Computed values

Y4Co4InGa in C2 by DFT (r2SCAN) -> theoretical band-gap energy 0.00 eV
Se4Tl4Zr in #12, isolated sheet, 2 monolayers by hybrid DFT (HSE06) -> theoretical band-gap energy 1.61 eV